First-principles data

When Hf₄ZrBN₄ (I4/m) is calculated with DFT (PBEsol), the formation enthalpy is -1.75 eV per atom.